When the (131) facet of Th<sub>3</sub>OsTe<sub>2</sub> (thorium osmium telluride) in C2/m, no. 12 is calculated with r2SCAN meta-GGA, the γ<sub>surf</sub> is 0.8 J/m².

When ZnInAlO4 in Cmcm is calculated with r2SCANh, the calculated bandgap is 3.2 eV.

When the (211) facet of C15 HfW<sub>2</sub> in Fd-3m, no. 227 is calculated with r2SCAN meta-GGA, the workfunction is 4.0 eV.

When Se<sub>2</sub>Ta<sub>2</sub>Te in P2<sub>1</sub>/m, no. 11 is calculated with r2SCAN+rVV10, the enthalpy of formation is -0.7 eV per atom.